Task: estimate the a mean-field microkinetic model on r2SCAN+rVV10//rev-vdW-DF2 (worse than guessing on published processes) result for thermal ALD of CoSi2 on Si-terminated CoSi2(111) from Co(acac)3, then SiCl4, then H2 (doses: 10 Pa for 2 s then 100 Pa for 10 s then 100 Pa for 10 s, with 5 s purges, acac: acetylacetonate) (remark: this model missed its lab check; growth from the precursor alone may be false; the model has no sink for the precursor's carbon, so any that stays limits growth; self-limited growth, off the film's composition, with solid SiO2 favoured; not yet steady).
Answer: net growth per cycle (GPC) of Co at 400 °C 0.33 atoms/nm² and net growth per cycle (GPC) of Si at 400 °C 0.039 atoms/nm²